With optB86b-vdW, we obtain for PdCuSn in I4/mmm (remark: doubtful: it includes the strain energy of another functional's geometry) a ΔH_f of -0.29 eV atom⁻¹.
With HSE, we obtain for C2N2Nb3Ta in P-6m2 (remark: doubtful: it includes the strain energy of another functional's geometry) a ΔH_f of -0.94 eV atom⁻¹.
Calculations on Co3Cr2Rh2V in C2/m with SevenNet-0 (machine-learned potential) yield a ΔH_f of -0.05 eV atom⁻¹.
With HSE, we obtain for F3Li2MoNaO3 in R3 a ΔH_f of -2.56 eV atom⁻¹.
Calculations on MgCd2Se3 in P-3m1 with r²SCAN yield a ΔH_f of -0.91 eV atom⁻¹.
With LDA, we obtain for Pb4S4SeSn in Cm (remark: doubtful: it includes the strain energy of another functional's geometry) a ΔH_f of -0.64 eV atom⁻¹.
With GGA-PBEsol, we obtain for Ca5Se4Te in I4/m a ΔH_f of -1.95 eV atom⁻¹.
With r2SCAN+SOC, we obtain for Ca6Pd5Ag in Cmmm (remark: doubtful: it includes the strain energy of another functional's geometry) a ΔH_f of -0.60 eV atom⁻¹.
Calculations on Ge8Sc3Y in C222 with r2SCAN+SOC (remark: doubtful: it includes the strain energy of another functional's geometry) yield a ΔH_f of -0.40 eV atom⁻¹.
Calculations on SeSn in I4/mmm with r²SCAN yield a ΔH_f of -0.39 eV atom⁻¹. In experiments on SeSn (Pnma), the formation enthalpy is -88.7 kJ/mol (298.15 K).
With GGA-PBEsol, we obtain for Co3Mo2NiSi6 in Pm a ΔH_f of -0.43 eV atom⁻¹.
With r²SCAN, we obtain for Ba2SSe3Si in P2_1 a ΔH_f of -1.76 eV atom⁻¹.